Computed values

Calculations on Si at the coincidence interface of Cu(111) with Si-terminated 3C-SiC(111) (one solute atom per 0.72 nm², matched at 13:9 surface cells, rotated by 13.9°, SiC strained by -1.4% and -1.4%) with r²SCAN (remark: not checked against measurements; an idealized interface, with no sites tried inside the SiC; the conductor would break within itself first) yield a free-surface segregation energy of a substitutional solute in copper, segregated to the Cu fracture surface (negative if bound) of -0.44 eV. Calculations on the P_As defect in cubic BAs (neutral, 1e20 defects/cm³) with HSE06 (partly with r2SCAN force constants) + T-matrix and Boltzmann transport (remark: the same calculation in r2SCAN missed its lab check) yield a decrease in the lattice contribution to the thermal conductivity at 300 K of 83 % and an increase in inverse thermal conductivity at 300 K of 3.0 m K/kW.